First-principles data

Ba₂Zn₂PSbO in P1 was studied in DFT (LDA), where its average electron effective mass equals 0.23 m_0.

Within WC, K₂PdTe₂ in Cmc2₁ is found to have an average electron effective mass of 0.47 m_0.

Within PBEsol+D3(BJ), a two-dimensional (2D) nanosheet of Li₂TeCl₆ in P-31m (2 monolayers) is found to have an average electron effective mass of 1.22 m_0.

Within r²SCAN+rVV10, ordered GaP₀.₄As₀.₂Sb₀.₄ in Imm2 is found to have an average electron effective mass of 0.08 m_0.

Within TASK, a two-dimensional (2D) nanosheet of ordered GaTe₀.₅Se₀.₅ in Pnma (2 monolayers) (remark: doubtful: the cells may be in different spin or electronic states, so their differences needn't come from the stated change) is found to have an average electron effective mass of 0.29 m_0.

ordered K₂.₅Li₀.₅Sb in R-3m was studied in OFR2, where its average electron effective mass equals 0.16 m_0.

Nb₂W₂O₁₁ in R-3m was studied in DFT (LDA), where its average electron effective mass equals 0.60 m_0.

Rb2Be8AsP5 in P2/m was studied in HLE17, where its average electron effective mass equals 0.36 m_0.

NaBaSrO₆At in F-43m was studied in DFT (LDA), where its average electron effective mass equals 0.37 m_0.

Within r²SCAN+D3(BJ)-ATM, Cs₄RhO₄ in C2/m (remark: doubtful) is found to have an average electron effective mass of 3.01 m_0.

Within HSE06+D3, a two-dimensional (2D) nanosheet of ordered WS₁.₅Te₀.₅ in P2/m (2 monolayers) is found to have an average electron effective mass of 0.53 m_0.

Rb4SSe in P4/mmm was studied in DFT-PBEsol, where its average electron effective mass equals 0.32 m_0.